First-principles data

Task: estimate the r2SCAN+rVV10 result for InSbSe (space group Pm).
Answer: first-order pressure coefficient of the electronic gap 38.5 meV/GPa, calculated ∂E_g/∂(ln V) -0.76 eV, calculated a_V (lowest direct gap) -0.34 eV and bulk modulus −V(∂P/∂V) 19.8 GPa